At the DFT-r2SCAN level, an O atom (bonded to 3 Ga at 1.87 to 2.00 Å) in In-Ga-O in the amorphous phase (In:Ga at. ratio 1:5) (defect-free, quenched sample 7) (remark: such values missed their lab check; a learned potential made the glass) shows a quadrupole coupling C_Q of ¹⁷O of 3.34 MHz and a field-gradient asymmetry η of 0.62.
At the harmonic transition-state theory on rev-vdW-DF2 level, the reaction Al(N(CH3)2)2* + ZrF4* → Al(N(CH3)2)2F* + ZrF3* on Al-terminated D023-ZrAl3(110) (remark: this method missed its lab check on barriers) shows a log10 of the forward rate constant in s⁻¹ (200 °C, per site at unit coverages) of 4.1, a log10 of the forward rate constant in s⁻¹ (300 °C, per site at unit coverages) of 5.7, a log10 of the forward rate constant in s⁻¹ (400 °C, per site at unit coverages) of 6.8 and a log10 of the backward rate constant in s⁻¹ (300 °C, per site at unit coverages) of 9.2.
At the PW6B95-D3(BJ)//ωB97X-D3(BJ) level, the product complex of the gas-phase ligand exchange Mo((CH3)3CN)2(N(CH3)2)2 + AlH(CH3)2 → MoH((CH3)3CN)2(N(CH3)2) + Al(N(CH3)2)(CH3)2 (singlet) (remark: not checked against measurements) shows an enthalpy at 298 K relative to the separated reactants of -209.4 kJ/mol.
According to r2SCAN on HSE06 geometries, Mo_i in alpha-aluminium oxide (space group R-3c, #167) (charge +2, spin 1, about S6 symmetry, nucleus: Mo with 6 O at 2.07 Å and 2 Al at 2.30 Å, part of the defect and with the most spin) (remark: transition-metal guests' couplings missed their lab check; the orbital term is left out, and may be large) has an isotropic ⁹⁵Mo hyperfine coupling a of 109 MHz and an axial ⁹⁵Mo hyperfine coupling b (A∥ = a + 2b) of 10.7 MHz.
At the B3LYP-D4/C-PCM level, the third transition state for Si–N bond cleavage by aqueous HF2⁻ in the silicon nitride cluster model SiF3-NHSiH3 (6 further explicit waters, etchant at 1 mol/L, associative path; at this point: 2 H transfers) shows a Si-N distance (bond to the leaving group) of 1.793 Å and a magnitude of the imaginary frequency of 980 cm-1.
At the DFT-HSE06 level, the (Al_Si + P_Si) complex in sinoite (disilicon dinitride oxide) (charge -1, spin 1/2, about C1 symmetry, nucleus: Si with 1 O at 1.62 Å and 3 N at 1.71 to 1.73 Å, 2.98 Å from the atom with the most spin) (remark: this charge is never the stable one; the isotropic part lacks core polarization) shows a principal ²⁹Si hyperfine value (smallest in size) of -15.5 MHz, a principal ²⁹Si hyperfine value (middle in size) of -15.9 MHz and a principal ²⁹Si hyperfine value (largest in size) of -19.5 MHz.
At the r2SCAN+rVV10 level, (0001)-oriented wurtzite Al0.86Sc0.14N between shorted (111)-oriented tantalum electrodes (8 cation planes thick, ordered alloy with zigzag chains of the rarer cation, bcc Ta strained to fit the film, abrupt single-domain model, planes counted from the interface that the polarization points away from) (remark: not checked against measurements; an electrode reconstructed) shows a density of states at the Fermi level in cation plane 7 of 0.0055 per eV per cation and a density of states at the Fermi level in cation plane 8 of 0.041 per eV per cation.
According to ωB97X-D3(BJ), RhCl(PF3)2 + Al(C2H5)3 → Rh(C2H5)(PF3)2 + Al(C2H5)2Cl (gas-phase ligand exchange) has a reaction entropy at 298 K and 1 bar of -11.7 J/(mol K) and a zero-point contribution to the reaction enthalpy of 0.4 kJ/mol.
According to rev-vdW-DF2, SiH2I2* on Si-terminated tetragonal MoSi2(112) with Cl* preadsorbed at 8.1 nm⁻² (1.24 nm² cell) (remark: this method missed its lab check on clean surfaces; the surface itself rearranges; the layer has a lower arrangement that the search missed; may include a further rebuilding of the surface) has an adsorption energy (negative if bound) of -0.47 eV and a change in adsorption energy from the clean surface (positive if weaker) of 0.16 eV.
According to DFT-r2SCAN, Ge_Nb in a-NbN (mean over sites) (remark: a learned potential made the glass) has a Bader charge of Ge of 0.47 e, a Bader volume of Ge of 14.3 Å³, a magnetic moment of Ge of 0 μB and a distance from Ge to its nearest atom of 1.99 Å.
According to RPBE//r2SCAN+rVV10, the etch step (*O)2Si(OH)2 + H2O(g) + H2O(g) → (*O)Si(OH)3 + *OH + H2O(g) (H2O breaking the Si-O back bond, with a second H2O as the proton's relay; once the site has reacted with 1 H2O) on α-quartz SiO2(10-10) with 7.6 vicinal silanols per nm² (1.31 nm² cell) (remark: not checked against measurements; a better way to the gas may need less) has a desorption energy of the gaseous product of 0.02 eV.
According to rev-vdW-DF2, the reaction Al(hfac)(CH3)* → Al(hfac)* + CH3* on Al/Cu-terminated θ-CuAl2(101) (hfac: hexafluoroacetylacetonate) (remark: this method puts whole depositions too far uphill) has a reaction energy (each species adsorbed separately) of 0.58 eV.
According to DFT-r2SCAN, an O atom (bonded to 4 In at 2.09 to 2.21 Å) in a-In2O3 (defect-free, quenched sample 5) (remark: such values missed their lab check; a learned potential made the glass) has a quadrupole coupling C_Q of ¹⁷O of 1.67 MHz and a field-gradient asymmetry η of 0.70.
At the rev-vdW-DF2 level, an ordered monolayer of the alkyne C6H10 (R-C≡CH → RCC* + ½ H2, R = butyl) on clean RuAl(110) (5.32 molecules per nm², 2 per cell) (remark: r2SCAN+rVV10's magnetism here may be an artefact) shows a number of gauche bonds in the tails of 0 per cell, a mean number of bonds to the surface of 5 per molecule, a mean bond length from the molecule's C to the surface's Al of 2.21 Å and a mean bond length from the molecule's C to the surface's Ru of 2.10 Å.
At the r2SCAN with a full core hole level, an O atom (neighbours Zn at 1.83 Å (which has 3 O), In at 2.15 Å (6 O), In at 2.20 Å (6 O)) in amorphous InGaZnO4 with a low mass density of 4.75 g cm⁻³ (defect-free, quenched sample 8, 1 eV broadening, energy scale calibrated to ZnO's measured peak) (remark: not checked against measurements; a learned potential made the glass) shows a peak cross-section of the O K-edge absorption (1st of 4 peaks) of 0.96 Mb, a peak cross-section of the O K-edge absorption (2nd of 4 peaks) of 0.80 Mb, a peak cross-section of the O K-edge absorption (3rd of 4 peaks) of 0.53 Mb and a peak cross-section of the O K-edge absorption (4th of 4 peaks) of 0.49 Mb.
At the RPBE ΔSCF on r2SCAN+rVV10 geometries level, a Cl atom (in Cl2Si; bonded to Si; one of 2 alike) of reacted Si2Cl6 (split into Cl3Si (on Pt), Cl2Si (on Pt) and Cl (on Pt)) on clean Pt(111) (coverage 0.94 per nm²) (remark: not checked against measurements; other products may be lower) shows a core-level Cl 2p3/2 binding-energy shift (relative to Cl bonded to Si in gaseous Si2Cl6, after adding the adsorbate-free surface's work function) of -2.09 eV.
At the RPBE//r2SCAN+rVV10 level, the ligand transfer F* + Al(CH3)3 → CH3* + AlF(CH3)2, which hands CH3 to a top Y atom (originally bonded to 3 O and 3 F) on F-terminated bixbyite Y2O3(111) (3.1 F nm⁻²) (1.94 nm² cell) (remark: r2SCAN+rVV10 missed its lab check on barriers; a higher saddle may lie on the way; a lower path may exist; the barrier may be largely the molecule's release from another site; the saddle may be that of another motion) shows a transition-state energy (relative to the separated reactants) of 1.28 eV and a reverse barrier (from the adsorbed products) of 1.76 eV.
According to PBEsol ΔSCF on r2SCAN+rVV10 geometries, a Cl atom (bonded to Ge, and to Si of the surface) of intact adsorbed GeCl4 on clean NiSi(010) slab (Miller indices referred to the Pnma cell with b shortest) (coverage 0.89 per nm²) (remark: not checked against measurements; the thin slab distorts; the surface is metastable, as it has a lower form; partly dissociated, with a bond stretched by over 18%; at best metastable, as a reacted form is lower) has a core-level Cl 2p3/2 binding-energy shift (relative to Cl bonded to Ge in gaseous GeCl4, after adding the adsorbate-free surface's work function) of -2.66 eV.
According to DFT-r2SCAN, the (C_Si + Zn_Si) complex in diamond cubic silicon (space group Fd-3m, #227) (in its lowest form at each charge) (remark: the spin is unsure) has a lowest principal value of the elastic dipole (positive if it expands the crystal) (charge 0) of -16.7 eV, a middle principal value of the elastic dipole (positive if it expands the crystal) (charge 0) of -16.7 eV and a highest principal value of the elastic dipole (positive if it expands the crystal) (charge 0) of -5.9 eV.
According to RPBE on r2SCAN geometries, Au diffusion by exchange with a vacancy in vanadium mononitride (space group P-6m2, #187) (on V's site, paired with a vacancy of V) (remark: not checked against measurements; a structure wasn't relaxed in its final electronic state) has a solute-vacancy binding energy (positive if they attract) of 0.79 eV.
According to rev-vdW-DF2, an ordered monolayer of the carboxylic acid C13H26O2 (R-COOH → RCOO* + ½ H2, R = dodecyl) on bare Ru(10-10) (4.36 molecules per nm², 1 per cell) (remark: not checked against measurements) has a reaction energy per molecule (from the uncoated surface and the gas, negative if favourable) of -2.79 eV, a reaction energy per area (from the uncoated surface and the gas, negative if favourable) of -12.2 eV/nm² and a work function of the uncoated surface of 5.04 eV.
At the DFT-r2SCAN level, a Ga atom (with a share of the trapped electrons; neighbours O at 1.90, 1.93 and 2.05 Å; nearest metal Ga at 2.49 Å; 1.74 Å from the defect) at an O vacancy (charge 0; the missing O was bonded to 3 Ga; nearest metals Ga at 1.5 Å, Ga at 1.7 Å, Ga at 2.4 Å, Ga at 3.1 Å and Ga at 3.4 Å) in amorphous Ga-Zn oxide (Ga:Zn = 5:1) (remark: such values missed their lab check; a learned potential made the glass) shows a quadrupole coupling C_Q of ⁷¹Ga of -35.4 MHz and a field-gradient asymmetry η of 0.55.
At the RPBE level, Nb at the Ru/TiN coincidence phase boundary, (0001) plane of Ru against the Ti-terminated (111) plane of TiN (one solute atom per 1.01 nm², matched at 16:13 surface cells, rotated by 13.9°, TiN strained by 0.3% and 0.3%) (remark: the same calculation in r2SCAN missed its lab check; an idealized interface, with no sites tried inside the TiN; the conductor would break within itself first) shows a Rice-Wang change in the work of separation per solute atom (negative if embrittling) (solute on the TiN fracture surface) of 2.15 eV.
At the DFT-r2SCAN level, Sn_Ru in a-Ru50Zr50 (mean over sites) (remark: this method missed its lab check; a learned potential made the glass; some hops differ from the host atom's; sites were chosen for an easy hop of the host's atom) shows an activation energy of the vacancy hop relative to Ru's own (barrier difference less binding) of -0.15 eV.